DFT results

crystal, symmetry, case, theory, remark, result
W-Ta compound W5Ta4, No. 12, in the unit cell of W5Mo4, r2SCAN+D3(BJ)-ATM, -, density of states within about 0.2 eV of the Fermi level 0.506 states/eV per atom
cubic perovskite BaMoO3, Pm-3m, -0.5% uniaxial strain along [001], DFT-PBEsol, -, lowest optical phonon at the zone centre (negative if imaginary) 138.9 cm⁻¹
Sc-Zn-Hg-Al compound Sc6ZnHg2Al3, No. 65, -, DFT-PBEsol, -, longitudinal speed of sound in a polycrystal 4.777 km/s; transverse speed of sound in a polycrystal 2.512 km/s; elastic Debye temperature 311.0 K
GaBAsSb, No. 9, -, DFT (LDA), doubtful: it includes the strain energy of another functional's geometry, formation energy 0.07 eV per atom
Cu2CdGeSeTe3, No. 8, biaxially strained by +1.5% in the (001) plane, HSE03+SOC, -, calculated smallest direct gap 0.331 eV
V-Cr-Ir-Ni compound VCrIr3Ni3, No. 187, -, DFT-PBEsol, doubtful: two programs disagree under PBEsol, largest spin moment on one atom 1.130 μB
Pt-Ir-Cu compound PtIr2Cu3, No. 187, biaxially strained by +2.25% in the (0001) plane, DFT-HSE06, -, "density of states within about 0.2 eV of the Fermi level 0.651 states/eV per atom; mean in-plane stress, positive in tension 10.56 GPa"
La-Cd-Cu compound La2CdCu, No. 38, -, DFT (LDA), -, density of states within about 0.2 eV of the Fermi level 1.054 states/eV per atom; mean Fermi velocity 2.636 10⁵ m/s
InSb3Se3Te3, No. 6, -, r2SCAN+rVV10, without LO-TO splitting, highest zone-center phonon 192 cm⁻¹
Nb-Co-Zn compound NbCo2Zn, No. 225, biaxially strained by -1.2% in the (001) plane, PET-OMat-S (machine-learned potential), without LO-TO splitting, highest zone-center phonon 228 cm⁻¹
high-temperature tetragonal niobium oxide phosphate, -, in the unit cell of NbAsO5, RS-DDH, -, calculated band gap 5.52 eV
LaTlS2, R3m, -, DFT-HSE06, -, calculated smallest direct gap 3.361 eV
Ti-Hf-Ga-Al compound TiHfGaAl, No. 47, -, MACE-MPA-0 (machine-learned potential), -, volume 17.0 Å³ per atom
Hf2Zr2Se4STe3, No. 6, -, r2SCAN+D3(BJ), -, density of states within about 0.4 eV of the Fermi level 0.150 states/eV per atom; highest zone-centre vibration of the computed cell 295.8 cm⁻¹
TiMo3S6Te2, P3m1, -, r2SCAN+D3(BJ), -, elastic constant C33 55.48 GPa; elastic constant C44 13.70 GPa; Poisson's ratio (Hill average) 0.241
Sr4CuAu, P4/mmm, -, DFT-r2SCAN, -, formation energy -0.21 eV per atom
Na4Ba3SrAs4 (sodium barium strontium arsenide), No. 215, -, DFT-PBEsol, -, electron effective mass 0.19 electron masses
W-Co compound WCo, No. 51, biaxially strained by +1.5% in the (001) plane, DFT-HSE06, -, calculated band gap 0.00 eV
Nb-V-Cr compound Nb3V2Cr, No. 65, -, HSEsol, -, density of states within about 0.2 eV of the Fermi level 0.864 states/eV per atom
TaMo5, Cmmm, -, DFT-HSE06, -, volume 15.8 Å³ per atom
Cd3HgS2Se2, No. 160, "under biaxial strain of +3% in the (10-10) plane, other dimensions fixed", r2SCANh, -, calculated band gap 0.97 eV
CaLaRu2Sn2, P4mm, -, MACE-MPA-0 (machine-learned potential), -, elastic constant C44 20.97 GPa; Poisson's ratio (Hill average) 0.288; longitudinal speed of sound in a polycrystal 3.778 km/s; transverse speed of sound in a polycrystal 2.060 km/s; elastic Debye temperature 233.9 K
SnGe5 (tin germanide), No. 156, -, DFT-HSE06, -, density of states within about 0.2 eV of the Fermi level 0.015 states/eV per atom
W-Ru compound WRu3, No. 221, -, r2SCAN+SOC, -, formation energy -0.01 eV per atom
Ba-Na-Y compound BaNa2Y, No. 123, in the unit cell of BaCa2Y, MACE-MPA-0 (machine-learned potential), doubtful: it relaxed to a cell whose proportions differ from the given one's by over 8%, lowest optical phonon at the zone centre (negative if imaginary) 43.69 cm⁻¹
In-Al-Bi compound In3Al2Bi2, No. 12, -, DFT-PBEsol, without LO-TO splitting, highest zone-center phonon 327 cm⁻¹
Na2ZnSnSe3S, No. 8, -, TASK, doubtful, hole mass (harmonic mean over directions) 1.208 m_e
Zr4B2TeSe, No. 187, -, DFT-PBEsol, without LO-TO splitting, highest zone-center phonon 527 cm⁻¹
PbGe9 (lead germanide), No. 8, -, DFT (LDA), doubtful: it includes the strain energy of another functional's geometry, formation energy 0.08 eV per atom
iron monosilicide, No. 221, -, PBEsol+DMFT, -, largest lasting moment of a d shell in the paramagnet 0.101 μB; largest instantaneous moment of a d shell 1.553 μB; mass enhancement of the quasiparticles 1.303
ZnIn2GeO6, No. 146, -, MACE-MPA-0 (machine-learned potential), -, shear modulus (Hill average) 53.56 GPa; Young's modulus (Hill average) 136.1 GPa; elastic constant C11 230.7 GPa; elastic constant C12 99.33 GPa; elastic constant C13 32.68 GPa; elastic constant C33 144.5 GPa
MnP-type nickel monogermanide, -, "ε_[010] = +1.5%, uniaxial", DFT-r2SCAN, -, "density of states within about 0.2 eV of the Fermi level 0.303 states/eV per atom; uniaxial stress, positive in tension 1.644 GPa"